Computed values

r2SCAN+rVV10 with HSE06 band edges predicts that a film of rhombohedral Ni3S2(01-12) on rhombohedral Bi2Se3(0001) (remark: this method failed a lab check: a barrier's change between two metals on one substrate) has a hole barrier of 1.00 eV.